Computed values

| formula | symmetry | functional | calculated band gap [eV] |
|---|---|---|---|
| SnGeO4 | I-4m2, No. 119 | RPBE | 1.48 |
| Mg6P3Br2Cl | R32, No. 155 | PBE0@PBE | 2.42 |